Calculated properties

formula; space group; system; theory; remark; result
H-doped cubic SrTiO3 (Pm-3m) with 4.17% of the O sites substituted (2.1×10²¹ cm⁻³); -; without spin-orbit coupling, periodic arrangement of neutral dopant atoms, undoped bulk r2SCAN cell dimensions; HSE06 on r2SCAN geometries; not checked against measurements; "E_F relative to the CB edge (undoped host, rigid bands, equal number of added electrons) 0.242 eV; D(E_F) for rigid bands of the pure host at matched electron density 1.5e+22 per eV per cm³"
hydroxylated α-cristobalite SiO2(101) (single silanols, 4.9 OH/nm²); -; "band of the wag of CH2 bonded to two C (mixed with the bend of CH bonded to two C and Ru; the higher in wavenumber of 2 such; one mode per cell) at the reacting site after the step Ru(chd)(CO)3 → Ru(chd)(CO)2* + CO (chd = 1,3-cyclohexadiene), cell area 1.6 nm²"; rev-vdW-DF2; "not checked against measurements; the product may have lower forms"; IR intensity per cell from the dynamic dipole normal to the surface 0.0 km/mol
amorphous InGaZnO_x (In/Ga/Zn molar ratio 1/4/1); -; O atom (bonded to 2 Ga and 1 Zn at 1.85 to 1.99 Å), defect-free, melt-quenched sample 3; r2SCAN with semicore states; "such values missed their lab check; a learned potential made the glass"; NQCC C_Q for ¹⁷O 5.66 MHz
4H-SiC; P6_3mc; defect pair of a substitutional N impurity at the C site and a substitutional Be impurity at the Si site, 4H polytype, charge 0, spin 1/2, on the hexagonal site of C and the hexagonal site of Si, about Cs symmetry, nucleus: Si with 4 C at 1.86 to 1.91 Å, 1.86 Å from the atom with the most spin, mean of 2 alike; DD-PBE0 on HSE06 geometries; -; Voronoi spin population of the atom 0.008 electrons
baddeleyite-type HfO2; -; defect pair of a substitutional Nb impurity at the Hf site and a substitutional La impurity at the Hf site, charge +2, spin 1, about C1 symmetry, nucleus: O with 2 Hf at 2.04 to 2.09 Å, 1 O at 2.09 Å and 1 La at 2.35 Å, 6.05 Å from the atom with the most spin; r2SCAN on HSE06 geometries; -; "nuclear quadrupole coupling constant of ¹⁷O -6.93 MHz; Voronoi spin population of the atom 0.438 electrons"
amorphous In-Ga-Zn oxide (In:Ga:Zn = 2:1:3); -; "O atom (bonded to 2 In and 2 Zn; 3.10 Å from the defect) at interstitial H (charge -1; as a hydroxyl; nearest metals Zn at 2.5 Å, Ga at 2.7 Å, Zn at 2.7 Å, In at 2.9 Å and In at 2.9 Å)"; r²SCAN; "not checked against measurements; a learned potential made the glass; it may ionize in a larger cell; metals trap two of the electrons, and in HSE06 such forms are almost never as stable as charge +1; includes a lasting rearrangement of the glass; without the cell's charged background, about 0.2 eV higher per unit of positive charge; with the core hole its sign may differ"; "initial-state ΔBE(O 1s) vs. the O mean in the defect-free film -0.09 eV; initial-state O 1s core-level shift (CLS) from the same atom's binding energy in the pristine structure -0.08 eV"
Si(100)-(2×1), with one H on each dimer atom; -; reaction Si-H* + Mn(EtCp)2 → Si-Mn(EtCp)* + EtCpH (ligand exchange on a hydrogen-ended surface), 1.18 nm² cell; RPBE//r2SCAN+rVV10; "not checked against measurements; the path was followed in a higher electronic state"; desorption energy of the volatile product -0.21 eV
a-La2Si2O7; -; reaction La-O + CH3OH → La-OCH3 + H-O of one molecule with one La-O bond, attack at the La of one LaO7 unit, on a typical 2.51 Å bond whose leaving O is linked to 1 Si and 2 La at 97° and 136° to it; r2SCAN+rVV10; "a learned potential made the glass; the molecule falls apart with no barrier"; calculated band gap E_g of the simulation cell (Γ point, product) 4.78 eV
clean h-La2O3(0001) surface; -; "band of the antisymmetric N-C stretch of CH3 bonded to N (mixed with the rock of CH3 bonded to N; one mode per cell) at the reacting site after the step SiMe3(NMe2) → SiMe3* + NMe2*, cell area 1.2 nm²"; rev-vdW-DF2; the product may have lower forms; average length of the bonds undergoing the stretching vibration 1.456 angstrom
Sr+W co-substituted HfO2 with the tetragonal P42/nmc structure (cation-site fractions: 6.25% Sr, 6.25% W); -; σ = 0, single SQS configuration, Hf28Sr2W2O64; r2SCAN+rVV10; "this method missed its lab check; the tetragonal cell is distorted, and is tetragonal only on average"; "mean strain-clamped static permittivity, electronic plus ionic 27.7; ε_min^S (static, smallest principal value) 24.1; middle eigenvalue of the static dielectric tensor at fixed strain 27.6; maximum principal static dielectric constant, strain-clamped 31.4"
uncovered GaN (10-10) crystal face; -; "etch step (*N)2(*NH)GaBr → the surface without it + GaBr(g) (GaBr leaving; once the site has reacted with 1 HBr), 0.99 nm² surface cell"; HSE06-D3(BJ)//r2SCAN+rVV10; "not checked against measurements; it's only for a move to another site"; ΔE_r with products still adsorbed 3.65 eV
amorphous Ga-Zn oxide (Ga:Zn = 5:1); -; "O atom (neighbours Ga at 1.89 Å (which has 3 O), Ga at 1.98 Å (5 O), Ga at 2.06 Å (5 O); 3.02 Å from the defect) at an O vacancy (charge 0; the missing O was bonded to 3 Ga and 1 Zn; nearest metals Ga at 1.4 Å, Ga at 1.8 Å, Zn at 2.6 Å, Ga at 2.8 Å and Ga at 3.5 Å)"; r²SCAN; "such values missed their lab check; a learned potential made the glass; includes a lasting rearrangement of the glass; the sign means little, as η is near 1"; "NQCC C_Q for ¹⁷O 3.92 MHz; electric field gradient asymmetry parameter 1"
the aqueous equilibrium [Cu(H2O)6]²⁺ + C6H8N3O2⁻ ⇌ [Cu(C6H8N3O2)(H2O)4]⁺ + 2 H2O; -; ligand, in any protonation state: L-histidinate; PBE0-D3(BJ)/SMD//B3LYP-D4 with 12 explicit outer waters; "the same calculation in ωB97M-V/SMD missed its lab check; the method's mean absolute error on like measurements is 3.3 log units"; common logarithm of the equilibrium binding constant at 25 °C 16.9
orthorhombic N2 O1 Si2; Cmc2_1; substitutional Sb impurity at the Si site, net magnetization 0 μB (q = -1), 1 μB (q = -2); r²SCAN; "one charge is never the lowest (negative U); the same atoms are lower as another defect; such values missed their lab check"; emission FWHM at 0 K for hole capture in charge state -2 0.55 eV
wurtzite AlN; P6_3mc; defect pair of the N self-interstitial and a substitutional Sc impurity at the Al site, global-minimum configuration found for each charge state; HSE06; not checked against measurements; "relaxation volume in charge state 0 16.1 Å^3; biaxial strain coefficient of the formation energy, (001) plane, tensile strain positive, charge state q = 0 -420 meV/%; dE_f/dε for uniaxial stress ∥ [100] (ε > 0 in tension, q = 0, min. over orientations) -187 meV/%; strain sensitivity of the defect formation energy under [100] uniaxial tensile stress, signed maximum over orientations (q = 0) -130 meV/%"
bare bixbyite In2O3(111); -; "O atom (bonded to H and C, and to In of the surface; donating an H bond to O) of intact adsorbed acetylacetone (enol), coverage 0.56 per nm²"; PBEsol ΔSCF on r2SCAN+rVV10 geometries; "not checked against measurements; at best metastable, as a reacted form is lower"; O 1s core-level shift (CLS) vs. O bonded to H and C in gas-phase Hacac -1.31 eV